Calculated properties

Ba$_{12}$IrAg$_6$ in R$\bar{3}$, no. 148 by DFT-r2SCAN => Ba-5d N(E$_F$) per eV per Ba atom 0.75, Ir-5d N(E$_F$) per eV per Ir atom 0.073, Ag-4d N(E$_F$) per eV per Ag atom 0.016